With PBE, we obtain for neutral germanium on the silicon site (Ge_{Si}) (next to 5 Si and 5 W) in orthorhombic W₃Ge₂Si₄ (space group Fmm2) (27 atoms/cell) a mean density of states in a window of roughly ±0.4 eV centred on E_F of 0.180 states/eV per atom.